NbTiCP (P4/mmm) by MACE-MPA-0 (machine-learned potential) → E_f -0.55 eV/atom
MoNbSi4 (Cmmm) by PBEsol → E_f -0.57 eV/atom
Hf4CN3 (Pm-3m) by r2SCAN (remark: doubtful: it includes the strain energy of another functional's geometry) → E_f -1.83 eV/atom
Al2RuTi (F-43m) by PBE → E_f -0.55 eV/atom
VTi2CN2 (P3m1) by r²SCAN+rVV10 → E_f -1.51 eV/atom
InNaSe2 (R-3m) by PBEsol → E_f -0.80 eV/atom
Al2InAs2Sb (I-4m2) by r2SCAN → E_f -0.41 eV/atom
Pb2BaAs2 (P-3m1) by PBEsol → E_f -0.42 eV/atom